Calculated properties

tetragonal Pr2O2Te (103) with a body-centered cubic V (110) overlayer
functional: r2SCAN+rVV10 with HSE06 band edges
remark: this method failed a lab check: a barrier's change between two metals on one substrate; 4f levels left out
electron barrier: 0.27 eV
hole barrier: 1.97 eV